mBEEF gives rhombohedral CsErS2 (space group R-3m, No. 166) a volume of 29 Å³ per atom.
PBEsol predicts that tetragonal CaAuIn3 (space group I4mm, No. 107) has a volume of 25 Å³ per atom.
MS-PBEl predicts that tetragonal Zr4MoN4 (space group I4/m, No. 87) (+1.5% (001) biaxial strain) has a volume of 13 Å³ per atom.
r2SCAN+rVV10 predicts that trigonal W2MoVTe8 (space group P3m1, No. 156) (+0.75% (0001) biaxial strain) has a volume of 26 Å³ per atom.
BLYP gives NaAu5Zn (space group I-4m2) a volume of 21 Å³ per atom.
r2SCAN gives orthorhombic Ti4NbW3Cu4 (space group Amm2, No. 38) a volume of 15 Å³ per atom.
PBEsol predicts that trigonal La3TiAl2O9 (space group P-3m1, No. 164) (under an applied pressure of 3 GPa) has a volume of 11 Å³ per atom.
r2SCAN predicts that tetragonal UPt2In (space group I4/mmm, No. 139) (+3% (001) biaxial strain) (remark: doubtful: the run may have ended in a false, metastable or unconverged electronic or spin state) has a volume of 20 Å³ per atom.